[r2SCAN meta-GGA] migration of Sn atoms through the bulk ruthenium lattice (remark: this method missed its lab check): vacancy-mediated migration barrier of substitutional Sn on Ru sites, as an Sn–vacancy pair = 2.53 eV